First-principles data

Calculations on Ni on Ir's site in IrAl [Pm-3m] with optB86b-vdW on r2SCAN geometries (remark: not checked against measurements; may not be converged with the cell's size) yield a solution energy of Ni relative to bulk Ni and bulk Ir of 0.52 eV.
Calculations on molybdenum interstitial in amorphous Na₂Si₂O₅ (charge q = +1, EF − E_VBM = Eg/2, mean of the per-cell minimum-energy sites) with r²SCAN (remark: not checked against measurements; a learned potential made the glass) yield a dissolution energy relative to bulk Mo of 2.80 eV and an incorporation energy relative to an isolated Mo atom of -2.82 eV.
With PBEsol on r2SCAN geometries, we obtain for palladium interstitial in amorphous Ta₇₅Si₂₅ (geometry-optimized from the largest cavities, site average) (remark: not checked against measurements; a learned potential made the glass) a dissolution energy relative to bulk Pd of 0.45 eV.
With RPBE on r2SCAN geometries, we obtain for hafnium on the tungsten site in WC [P6̄m2, #187] (chemical potentials bounded by the elemental phases or spontaneous vacancy formation, competing compounds not considered) (remark: not checked against measurements; may not be converged with the cell's size) a Hf impurity formation energy in the W-rich limit, referenced to bulk Hf of 0.81 eV and a Hf impurity formation energy in the C-rich limit, referenced to bulk Hf of 0.40 eV.
With r²SCAN, we obtain for an extra Rh atom in amorphous SiOₓ with x = 1.75 (charge q = +3, EF − E_VBM = Eg/2, mean of the per-cell minimum-energy sites) (remark: not checked against measurements; the glass is a bond-switching model; charge or spin leaves the guest in some cells; an electronic state is unsure) a dissolution energy relative to bulk Rh of 9.41 eV and an incorporation energy relative to an isolated Rh atom of 4.01 eV.
With PBEsol on r2SCAN geometries, we obtain for zinc on the vanadium site in VN [P6̄m2, #187] (remark: not checked against measurements; a structure wasn't relaxed in its final electronic state) a solution energy of Zn relative to bulk Zn and bulk V of 4.86 eV.
With PBEsol on r2SCAN geometries, we obtain for nickel in an interstitial position in ZrC [Fm3̄m, #225] (remark: not checked against measurements) a dissolution energy of Ni, referenced to bulk Ni of 4.33 eV.
Calculations on beryllium on the nitrogen site in TiAlN₂ [I4₁/amd, #141] (ordered phase of the alloy) with optB86b-vdW on r2SCAN geometries (remark: not checked against measurements) yield a solution energy of Be relative to bulk Be and N₂ of 6.86 eV.
Calculations on silver on the silicon site in IrSi [Pnma, #62] (chemical potentials bounded by the elemental phases or spontaneous vacancy formation, competing compounds not considered) with RPBE on r2SCAN geometries (remark: not checked against measurements) yield an Ag impurity formation energy in the Ir-rich limit, referenced to bulk Ag of 2.09 eV and an Ag impurity formation energy in the Si-rich limit, referenced to bulk Ag of 3.42 eV.
Calculations on potassium on the molybdenum site in MoP [P6̄m2, #187] with RPBE on r2SCAN geometries (remark: not checked against measurements) yield a solution energy of K relative to bulk K and bulk Mo of 5.46 eV.
Calculations on the V_W–S complex in WSi₂ [I4/mmm, #139] (S adjacent to 5 Si, relative to the defect-free crystal and gas-phase S₂, pure W as reservoir for the removed W) with RPBE on rescaled r2SCAN geometries (remark: not checked against measurements; vacancy energies converge slowly with the cell's size in this crystal) yield a solution energy without ZPE correction of 4.43 eV and a solution energy E_sol with r²SCAN ZPE of 4.46 eV.
With PBEsol on r2SCAN geometries, we obtain for titanium on the silicon site in RhSi [Pnma, #62] (chemical potentials bounded by the elemental phases or spontaneous vacancy formation, competing compounds not considered) (remark: not checked against measurements) a Ti impurity formation energy in the Rh-rich limit, referenced to bulk Ti of -0.52 eV and a Ti impurity formation energy in the Si-rich limit, referenced to bulk Ti of 1.25 eV.
With optB86b-vdW on r2SCAN geometries, we obtain for iridium on the silicon site in TiSi₂ [Cmcm, #63] (most stable of the symmetry-inequivalent sites, chemical-potential limits from the pure elements or the onset of spontaneous vacancies, other compounds neglected) (remark: not checked against measurements) an Ir impurity formation energy in the Ti-rich limit, referenced to bulk Ir of -1.29 eV and an Ir impurity formation energy in the Si-rich limit, referenced to bulk Ir of -0.44 eV.
Calculations on the V_Nb–O complex in NbSi₂ [P6₂22, #180] (O adjacent to 3 Si, relative to the defect-free crystal and gas-phase O₂, pure Nb as reservoir for the removed Nb) with RPBE on rescaled r2SCAN geometries (remark: not checked against measurements) yield a solution energy without ZPE correction of 2.15 eV and a solution energy E_sol with r²SCAN ZPE of 2.18 eV.
Calculations on interstitial Ir in WN [Pm-3m] with RPBE on r2SCAN geometries (remark: not checked against measurements; it pushes an atom of W off its site) yield a dissolution energy of Ir, referenced to bulk Ir of 3.04 eV.
With DD-PBE0 on r2SCAN geometries, we obtain for nickel interstitial in amorphous HfAl₂O₅ (charge q = +2, EF − E_VBM = Eg/2, mean of the per-cell minimum-energy sites) (remark: not checked against measurements; a learned potential made the glass; the glass settled further in some cells) an incorporation energy relative to an isolated Ni atom of -3.82 eV.
With r²SCAN, we obtain for molybdenum interstitial in amorphous CaMgSi₂O₆ (charge q = +1, EF − E_VBM = Eg/2, mean of the per-cell minimum-energy sites) (remark: not checked against measurements; a learned potential made the glass) a dissolution energy relative to bulk Mo of 2.32 eV and an incorporation energy relative to an isolated Mo atom of -3.29 eV.
Calculations on bismuth on the titanium site in TiB₂ [P6/mmm, #191] with PBEsol on r2SCAN geometries (remark: not checked against measurements; may not be converged with the cell's size) yield a solution energy of Bi relative to bulk Bi and bulk Ti of 10.62 eV.
Calculations on an extra Mo atom in organosilicate glass (SiCOH) whose bridges are one-quarter CH₂ (for q = 0, averaged over cells with only the lowest-energy site of each counted) with r2SCAN+rVV10 on r2SCAN geometries (remark: not checked against measurements; the glass is a bond-switching model) yield an incorporation energy relative to an isolated Mo atom of -1.47 eV.
Calculations on lanthanum on the aluminum site in OsAl [Pm3̄m, #221] (chemical potentials bounded by the elemental phases or spontaneous vacancy formation, competing compounds not considered) with optB86b-vdW on r2SCAN geometries (remark: not checked against measurements) yield a La impurity formation energy in the Os-rich limit, referenced to bulk La of 2.89 eV and a La impurity formation energy in the Al-rich limit, referenced to bulk La of 3.63 eV.
Calculations on germanium interstitial in amorphous AlN (charge q = +4, EF − E_VBM = Eg/2, mean of the per-cell minimum-energy sites) with PBEsol on r2SCAN geometries (remark: not checked against measurements; a learned potential made the glass) yield a dissolution energy relative to bulk Ge of 4.24 eV and an incorporation energy relative to an isolated Ge atom of 0.09 eV.
With PBEsol on r2SCAN geometries, we obtain for bismuth on the silicon site in MoSi₂ [I4/mmm, #139] (remark: not checked against measurements; may not be converged with the cell's size) a solution energy of Bi relative to bulk Bi and bulk Si of 3.92 eV.
Calculations on silver interstitial in amorphous Zr₂Al₂O₇ (charge q = +2, EF − E_VBM = Eg/2, mean of the per-cell minimum-energy sites) with DD-PBE0 on r2SCAN geometries (remark: not checked against measurements; a learned potential made the glass) yield an incorporation energy relative to an isolated Ag atom of 0.79 eV.
Calculations on one Ne atom in amorphous Zr2Al2O7 (at one cell's lowest site, centred 2.26 Å from the nearest atom of the undisturbed glass, closest contact Ne to O 2.45 Å) with PBE0-D3(BJ) on r2SCAN+rVV10 geometries (remark: not checked against measurements; a learned potential made the glass) yield an incorporation energy relative to the isolated gas species (negative if bound) of 0.43 eV.
Calculations on iridium interstitial in amorphous Si₂N₂O (charge q = +1, EF − E_VBM = Eg/2, mean of the per-cell minimum-energy sites) with r2SCAN+rVV10 on r2SCAN geometries (remark: not checked against measurements; a learned potential made the glass; the guest binds to a flaw of the glass in some cells) yield a dissolution energy relative to bulk Ir of 3.83 eV and an incorporation energy relative to an isolated Ir atom of -3.75 eV.
Calculations on one Xe atom in a-SiO₂ (normal density, bond-switching model) (lowest-energy solute site in one amorphous cell, centred 3.2 Å from the nearest atom of the solute-free host, minimum solute–host separation r(Xe–O) = 3.27 Å) with r2SCAN+rVV10 (remark: not checked against measurements; the glass is a bond-switching model) yield an incorporation energy relative to the isolated gas species (negative if bound) of -0.27 eV and a vibrational zero-point contribution to the solution energy E_sol of 0.01 eV.
With optB86b-vdW on r2SCAN geometries, we obtain for ruthenium on the nickel site in NiSi₂ [Fm3̄m, #225] (remark: not checked against measurements) a solution energy of Ru relative to bulk Ru and bulk Ni of -0.39 eV.
Calculations on Co on Ni's site in Ni2Si [Pnma] (the lowest of the inequivalent sites, rich limits set by the pure elements or spontaneous vacancies, ignoring other compounds) with RPBE on r2SCAN geometries (remark: not checked against measurements) yield a Co impurity formation energy in the Ni-rich limit, referenced to bulk Co of 0.07 eV and a Co impurity formation energy in the Si-rich limit, referenced to bulk Co of -0.70 eV.
With PBE0-D3(BJ) on r2SCAN+rVV10 geometries, we obtain for one NH3 molecule in amorphous GeS₂ network (lowest-energy solute site in one amorphous cell, centred 2.81 Å from the nearest atom of the solute-free host, minimum solute–host separation r(N–Ge) = 2.00 Å) (remark: not checked against measurements; a learned potential made the glass; bonds of the glass change) an incorporation energy relative to the isolated gas species (negative if bound) of -1.31 eV.
With r2SCAN on r2SCAN+rVV10 geometries, we obtain for one N2 molecule in amorphous Nb₂O₅ network (lowest-energy solute site in one amorphous cell, centred 2.73 Å from the nearest atom of the solute-free host, minimum solute–host separation r(N–O) = 2.66 Å) (remark: not checked against measurements; a learned potential made the glass) an incorporation energy relative to the isolated gas species (negative if bound) of 0.40 eV.
Calculations on rhodium interstitial in amorphous Al₂SiO₅ (charge q = +2, EF − E_VBM = Eg/2, mean of the per-cell minimum-energy sites) with PBEsol on r2SCAN geometries (remark: not checked against measurements; a learned potential made the glass) yield a dissolution energy relative to bulk Rh of 4.12 eV and an incorporation energy relative to an isolated Rh atom of -2.55 eV.
With optB86b-vdW on r2SCAN geometries, we obtain for Mn on Hf's site in HfC [Fm-3m] (remark: not checked against measurements) a solution energy of Mn relative to bulk Mn and bulk Hf of 3.75 eV.